First-principles data

Q: What does HSE06 give for a regular C-C bond with added 2 H near the interface of SiO2 on the polar faces of 4H-SiC (model 4) (1.1 Å into the 4H-SiC from interface 1, the Si face, (0001), of 4H-SiC against SiO2) (remark: one site in one model; one charge is only metastable; the defect moves or rebonds away from this site; this method missed its lab check)?
A: The transition level above valence band of 4H-SiC (+1/0) is -0.24 eV, the transition level above valence band of 4H-SiC (0/-1) is 4.56 eV and the transition level above valence band of 4H-SiC (0/-2) is 3.59 eV.